* Zn2SSe (space group P3m1), -4.5% biaxial strain in the (0001) plane: PBE hole mass (harmonic mean over directions) 0.370 m_e
* AlCo8Ta3 (space group C2/m), at p = 4.5 GPa: PBE lattice constant a 8.756 Å, lattice constant b 5.309 Å, lattice constant c 6.750 Å, density 11.92 g/cm³, mean distance to the nearest neighbour 2.466 Å, shortest distance from Ta to its first shell of neighbours 2.503 Å